DFT results

[r²SCAN+rVV10] pristine Cu(111), bis(ethylcyclopentadienyl)ruthenium adsorbed on a full inhibitor layer of 2,2,6,6-tetramethyl-3,5-heptanedione (enol) (bound by Hthd → C11H19O2* + ½ H2; 1.3 per nm²), less one molecule per cell,, 1.48 nm² cell (remark: the inhibitors move aside, over an unknown barrier): shortest distance from the molecule's C to the surface's Cu = 2.82 Å, vertical position of the precursor's Ru atom relative to the topmost non-hydrogen atom of the unperturbed layer, positive above = -0.5 Å, net Bader charge of the adsorbed molecule = -0.03 e